First-principles data

Q: What does PBE0 give for Al3P2As (P3m1) (+6.75% shear strain between [1-100] and [11-20])?
A: The calculated band gap Eg is 2.27 eV.

Task: estimate the HSE06+D4 result for orthorhombic Ga3PAs2 (Imm2).
Answer: calculated band gap Eg 1.85 eV

Q: What does PBE give for orthorhombic ZrVPt2Si2 (Pmn21) (spin polarization neglected)?
A: The calculated band gap Eg is 0.00 eV.

Task: estimate the GW (G0W0 from PBEsol) result for orthorhombic ordered Sn0.5Si0.5O2 (Cmmm) (under biaxial strain of -1% in the (001) plane).
Answer: calculated band gap Eg 4.37 eV